Simulation summary

Calculations on GaAl₃AsSb₃ (Cm) with PET-OMAD-S (machine-learned potential) yield a cell volume per atom of 27.4 A^3/atom.
Calculations on Tb₂FeHg₈ (P4/mmm) with DFT (PBE) yield an enthalpy of formation of -0.14 eV atom⁻¹.
With DFT (PBE), we obtain for WNbIr₂O₈ (Pmmm) a density of states within about 0.4 eV of the Fermi energy of 0.322 states/eV per atom.
Calculations on Ti₂S₃Se (P3m1) with GFN1-xTB (tight binding) (remark: doubtful: it relaxed to a cell whose proportions differ from the given one's by over 8%) yield an elastic stiffness c33 of 74.00 GPa and an elastic stiffness c44 of 0.99 GPa.